compound & symmetry & system & functional & remark & work function [eV] \\
\hline
Zr5Ni2 & C2/c & (001) surface, 9.3 Å film & r²SCAN+rVV10 & - & 3.73 \\
Sr2CaMg3 & P4/mmm & (110) surface, 5.7 Å film & GGA-PBEsol & - & 2.79 \\
orthorhombic HfZr2N(100) slab & Cmc21, orthorhombic & 8.0 Å slab & rev-vdW-DF2 & - & 3.32 \\
tetragonal LaCuIn3(100) slab & I4mm, tetragonal & 4.5 Å slab & GAM & - & 3.93 \\
tetragonal Mn2FeAl3(101) slab & P4/mmm, tetragonal & 10.8 Å slab & r²SCAN & doubtful & 4.15 \\
AgCu4Al2 & - & (100) film, around 8 Å in thickness, indices relative to the ordered structure's axes, outermost Ag exchanged for Rh & HSE06 & - & 4.29 \\
tetragonal Hf2Pt2GaBi(110) slab & I-42d, tetragonal & 8.9 Å slab & r²SCAN+D3(BJ)-ATM & - & 4.10 \\
Y2NiZn & - & (110) film, around 10 angstroms thick, outermost yttrium swapped out for lutetium & GGA-PBEsol & - & 3.48 \\
Sc4Ag2CuAl & R-3m & (11-20) surface, 7.1 Å film & r²SCAN & - & 3.76 \\
CaFe2Si2 & I4/mmm & (101) surface, 7.2 Å film & HSE12s & doubtful & 4.49 \\
tetragonal Ru2NiAl3(110) slab & P4/mmm, tetragonal & 4.2 Å slab & GGA-PBEsol & - & 4.81 \\
monoclinic Zr4Se3Te5 & Pm, monoclinic & sheet, number of layers: 2 & rVV10 & - & 5.01 \\
tetragonal BaMgPt2Al(100) slab & I-4m2, tetragonal & 8.6 Å slab & rVV10 & - & 3.53 \\
orthorhombic PdPt3Ge2(110) slab & Pmc21, orthorhombic & 9.9 Å slab & HSE06 & - & 4.84 \\
Ta10Nb & - & (001) film, about 7 Å thick ({510} on the underlying cubic axes) & GGA-PBEsol & - & 3.89 \\
Au3In5Sn & Imm2 & (100) surface, 9.2 Å film & vdW-DF3-opt1 & - & 4.44 \\